compound; case; theory; remark; relaxation energy (charge -1, from the geometry of charge -2) [eV]
baddeleyite-type hafnium(IV) oxide; interstitial nitrogen, M_tot = 0 μ_B at q = -1, M_tot = 1 μ_B at q = -2; hybrid DFT (HSE06); "one charge is never the lowest (negative U); such values missed their lab check"; 3.04